| Compound | Case | Theory | Remark | Result |
|---|---|---|---|---|
| unsupported 5-cation-layer Hf0.5Zr0.5O2 (111) slab cleaved from the monoclinic P21/c phase | Hf and Zr in alternate planes, with 4 HF taken up on each face per 49 Å² cell | r2SCAN+rVV10 | not checked against measurements; sensitive to the arrangement of H | avg. bond length of H2O bound to 1 cation (higher-E_vac face) 2.28 Å; average Bader charge of H2O bonded to 1 cation on the surface with the higher vacuum level 0.06 e |
| a free-standing (011) film of 8 cation layers cut from polar orthorhombic (Pca21) ZrO2 | polar axis c, with 2 H2O taken up on each face per 38 Å² cell | r2SCAN+rVV10 | not checked against measurements; it may have no barrier to the lower form; only metastable | average cation–H2O bond length for 1-fold coordinated H2O on the positive polar surface 2.30 Å; average Bader charge of H2O coordinated to 1 cation on the positively polarized surface 0.01 e |